DFT results

Q: What does GGA-PBEsol give for LaIrAl6 in P4/mmm, No. 123?
A: The DOS within ~0.2 eV of E_F is 0.362 states/eV per atom, the G_H is 52.92 GPa, the E_VRH is 134.2 GPa, the elastic constant C11 is 170.0 GPa, the elastic constant C12 is 55.27 GPa and the elastic constant C13 is 64.74 GPa.

Task: estimate the r²SCAN+D3(BJ)-ATM result for CaAg2GeSi in I4mm, No. 107.
Answer: DOS within ~0.2 eV of E_F 0.270 states/eV per atom

Task: estimate the r²SCAN+SOC result for eta-AuSn4 in Ccce, No. 68 (-0.8% uniaxial strain along [001]).
Answer: DOS within ~0.2 eV of E_F 0.411 states/eV per atom, strain energy per atom 0.369 meV per atom and applied uniaxial stress (σ > 0 for tension) -0.588 GPa

Task: estimate the HSE06 result for SrAuGe3 in I4mm, No. 107.
Answer: DOS within ~0.2 eV of E_F 0.189 states/eV per atom